Computed values

Crystal  Case  Method  Remark  Stable charge across the gap of Si0.5Ge0.5 [e]
near-interfacial O_i defect in a heterostructure of HfO₂/SiO₂ on Si₀.₅Ge₀.₅(001) epitaxially strained to Si  d = 0.1 Å from interface 1 (upper Si₀.₅Ge₀.₅(001)/a-SiO₂ interface) into amorphous SiO₂, q = 0: 2 Si neighbours, q = -2: 2 Si neighbours  TASK  one site in one model; shallow levels aren't counted; the defect moves or rebonds away from this site  0.00